Within r2SCAN + harmonic transition-state theory, diffusion of interstitial nitrogen in NiAl (space group Pm-3m) (under 1 bar of N2, as if the solution stayed dilute and no compound formed) (remark: not checked against measurements) is found to have a log10 of the permeability in atoms/(m s) (100 °C) of -8.9, a log10 of the permeability in atoms/(m s) (400 °C) of 3.1 and a log10 of the permeability in atoms/(m s) (800 °C) of 8.8. gaseous MoO(OMe) (name: methoxooxomolybdenum) was studied in ωB97M-V//ωB97X-D3(BJ), where its change in the cation's energy on relaxing from the neutral's geometry equals -0.15 eV and its change in the anion's energy on relaxing from the neutral's geometry equals -0.05 eV. Within ωB97X-D3(BJ), the transition state of the gas-phase ligand exchange Co(CH2CHCH2)(CO)3 + Zn(C2H5)2 → Co(C2H5)(CO)3 + Zn(CH2CHCH2)(C2H5) (singlet path) is found to have a magnitude of the imaginary frequency of 58 cm-1, a Co-Zn distance (additional bond between the two reactants) of 2.29 Å, a Co-Zn Mayer bond order (additional bond between the two reactants) of 0.42 and a total Hirshfeld charge on the first reactant's atoms of -0.12 e. Nitrogen in an interstitial position in zinc-blende SiC (3C polytype, charge +2, C2v symmetry, local vibrational mode: the only one, mainly a stretch of C-N) was studied in r²SCAN, where its harmonic wavenumber equals 1535 cm-1, its harmonic wavenumber (¹⁵N in place of ¹⁴N at the defect's N) equals 1511 cm-1 and its harmonic wavenumber (¹³C in place of ¹²C at a C 1.27 Å from the defect's N) equals 1504 cm-1. Within LAK on r2SCAN geometries, an O atom (bonded to 2 In, 1 Ga and 1 Zn; 3.12 Å from the defect) at interstitial H (charge -1; as a hydroxyl; nearest metals Zn at 2.4 Å, Zn at 2.5 Å, In at 2.5 Å, Zn at 2.5 Å and In at 2.9 Å) in amorphous multicomponent oxide with In, Ga and Zn cations in a mole ratio of 5:1:6 (remark: such values missed their lab check; a learned potential made the glass; metals trap two of the electrons, and in HSE06 such forms are almost never as stable as charge +1; includes a lasting rearrangement of the glass; the sign means little, as η is near 1) is found to have a quadrupole coupling C_Q of ¹⁷O of -1.87 MHz. Within harmonic transition-state theory on rev-vdW-DF2, iodine loss from adsorbed TiI2 (TiI2* → TiI* + I*) on the Si/Ti-terminated C54-TiSi2(131) slab with bulk axes a < b < c (remark: this method missed its lab check on barriers) is found to have a log10 of the forward rate constant in s⁻¹ (200 °C) of 4.4, a log10 of the forward rate constant in s⁻¹ (300 °C) of 5.8, a log10 of the forward rate constant in s⁻¹ (400 °C) of 6.8 and a log10 of the backward rate constant in s⁻¹ (300 °C, per site at unit coverages) of 11.4. Within LAK + Boltzmann transport with a constant mean free path, Pd2PbBi (space group Cmc21) (r2SCAN structure, axes b < a < c) (remark: the same calculation in r2SCAN missed its lab check) is found to have an apparent carrier density from the size of the mean Hall coefficient at 295 K of 6.94 ×10²² cm⁻³ and a Hall mobility at 295 K per nm of mean free path of 0.427 cm²/(V s). Within r2SCAN+rVV10, a polar Pca2_1 Hf0.5Zr0.5O2(001) slab between the (110) faces of two molybdenum electrodes shorted together (8 cation planes thick, ordered alloy, bcc Mo strained to fit the film, abrupt single-domain model, polarization counted from cubic fluorite, with 1/2 O removed and 1/2 N added for each outermost cation at its top interface, polarized toward the top interface, planes counted from the interface that the polarization points away from) (remark: not checked against measurements) is found to have a mean cation Bader charge in cation plane 7 of 2.66 e and a mean cation Bader charge in cation plane 8 of 2.27 e. Within r2SCAN+rVV10, P42/nmc-phase HfO2 with 3.12% O-site vacancies left uncompensated (clamped to the polar phase's (111) plane at 0% biaxial strain, in its own lowest orientation, Hf32O62 cell) (remark: this method missed its lab check; functionals disagree widely) is found to have a mean static permittivity (at fixed strain) of 51.1, a static permittivity normal to the film (at fixed strain, with its fourfold axis at about 55° to the film's normal) of 51.7, a lowest principal static permittivity (at fixed strain) of 17.9, a middle principal static permittivity (at fixed strain) of 66.7 and a highest principal static permittivity (at fixed strain) of 68.6. The reaction RuCp2 → C10H9Ru* + H* (by C-H scission, with the H going to the surface's N; RuCp2 = bis(cyclopentadienyl)ruthenium) at a full inhibitor layer of pyridine (bound by pyridine → C5H4N* + ½ H2; 4.5 per nm²) on bare TiN(100) (1.78 nm² cell) was studied in optB88-vdW//r2SCAN+rVV10 (remark: not checked against measurements; from a constrained structure, not a true saddle), where its transition-state energy (relative to the separated reactants) equals 3.47 eV, its activation barrier (from the adsorbed state) equals 4.21 eV and its shift of the transition-state energy by the inhibitor (inhibited less uninhibited surface, each at its best site) equals 3.16 eV. Within rev-vdW-DF2, CH3NH2 adsorbed on Ru/Si-terminated CsCl-type RuSi(110) (remark: this method missed its lab check on binding energies) is found to have a harmonic free energy of adsorption at 10 Pa (200 °C) of 0.11 eV, a harmonic free energy of adsorption at 10 Pa (300 °C) of 0.36 eV and a harmonic free energy of adsorption at 10 Pa (400 °C) of 0.60 eV. the oxygen–sodium neutral-atom pair in isolation (lowest electronic state found, relative to the separate atoms) was studied in scalar-relativistic MP2 (remark: not checked against measurements), where its interaction energy (0.07 Å apart) equals 11404.7 eV, its interaction energy (0.1 Å apart) equals 6769.0 eV, its interaction energy (0.125 Å apart) equals 4747.0 eV, its interaction energy (0.15 Å apart) equals 3497.7 eV, its interaction energy (0.2 Å apart) equals 2115.7 eV and its interaction energy (0.25 Å apart) equals 1389.3 eV. Within r2SCAN+rVV10, fluorinated bixbyite In2O3(111), with 10.1 F per nm² (remark: one of several forms of this termination; a thin slab's edges, which may be those of its other face) is found to have a conduction band minimum relative to the vacuum level of -6.11 eV. Within RPBE on rescaled PBEsol geometries, Al3Sc (243) (L12 structure, unreconstructed, vicinal to (111), lowest-energy edge termination in PBEsol at midway chemical potentials, whose least coordinated atom is Sc with 6 neighbours, with 0.33 more Sc atoms per period than the crystal and its terraces would have) (remark: not checked against measurements) is found to have a surface energy (chemical potentials midway between the pure elements' limits) of 1.29 J/m2. Within ωB97M-V//ωB97X-D3(BJ), the gas-phase dissociation GeCl2(OiPr) → GeCl(OiPr) + Cl (remark: not checked against measurements) is found to have a bond dissociation energy at 0 K of 1.80 eV. An O atom (bonded to 2 In and 1 Ga; 3.35 Å from the defect) at interstitial H (charge +1; as a hydroxyl; nearest metals Zn at 2.5 Å, Ga at 2.5 Å, In at 2.6 Å, In at 2.8 Å and In at 2.9 Å) in amorphous multicomponent oxide with In, Ga and Zn cations in a mole ratio of 3:1:2 was studied in LAK on r2SCAN geometries (remark: such values missed their lab check; a learned potential made the glass), where its quadrupole coupling C_Q of ¹⁷O equals 4.65 MHz.